First-principles data

* Cu at the [1-100](11-21) STGB in hcp Ru (tilt axis [1-100], boundary plane (11-21)), areal solute density 1/0.84 nm⁻²: DFT (r2SCAN) (remark: this method missed its lab check) energy change on moving the solute from a substitutional site in bulk Ru to the most stable segregation site -0.54 eV